Computed values

Calculations on interstitial Ru in rutile TiO2 (P42/mnm) (in the growth that favours it most, with chemical potentials relative to the elements of 0 eV for Ru) with r2SCAN with HSE06 band edges (remark: a lower state may be missing; an unsure finite-size correction; not checked against measurements) yield a ΔE$_f$(q = +6) with the Fermi energy at the VBM of -8.27 eV and a ΔE$_f$(q = +5) with the Fermi energy at the VBM of -7.71 eV.